First-principles data

AlMoO2 in R-3m, rhombohedral (at 12 GPa) was studied in PBEsol+DMFT, where its largest screened d-shell local moment in the paramagnetic phase equals 0.113 μB, its largest unscreened (instantaneous) d-shell local moment equals 1.607 μB and its quasiparticle mass renormalization equals 1.110.
Nb2CS2 in R-3m, rhombohedral (+1.6% uniaxial strain along [11-20]) was studied in PBEsol+DMFT, where its largest screened d-shell local moment in the paramagnetic phase equals 0.056 μB, its largest unscreened (instantaneous) d-shell local moment equals 1.661 μB and its quasiparticle mass renormalization equals 1.046.
IrMnMoGe in F-43m, cubic (+2% uniaxial strain along [001], other dimensions held) was studied in PBEsol+DMFT, where its largest screened d-shell local moment in the paramagnetic phase equals 2.791 μB and its largest unscreened (instantaneous) d-shell local moment equals 3.109 μB.
Ti3S3Se2Te in P3m1, trigonal (on the lattice of Hf3S3Se2Te) was studied in PBEsol+DMFT, where its largest screened d-shell local moment in the paramagnetic phase equals 0.000 μB and its largest unscreened (instantaneous) d-shell local moment equals 1.486 μB.
Pd2Se3 in Cmcm, orthorhombic was studied in PBEsol+DMFT, where its largest screened d-shell local moment in the paramagnetic phase equals 0.023 μB and its largest unscreened (instantaneous) d-shell local moment equals 0.807 μB.
Within PBEsol+DMFT, Al2Cu4Ni in R-3m, rhombohedral is found to have a largest screened d-shell local moment in the paramagnetic phase of 0.039 μB, a largest unscreened (instantaneous) d-shell local moment of 0.943 μB and a quasiparticle mass renormalization of 1.067.
Within PBEsol+DMFT, Fe2Pt7 in P-31m is found to have a largest screened d-shell local moment in the paramagnetic phase of 2.822 μB and a largest unscreened (instantaneous) d-shell local moment of 2.977 μB.
Within PBEsol+DMFT, MnCl3 in R-3, rhombohedral is found to have a largest screened d-shell local moment in the paramagnetic phase of 4.082 μB and a largest unscreened (instantaneous) d-shell local moment of 4.180 μB.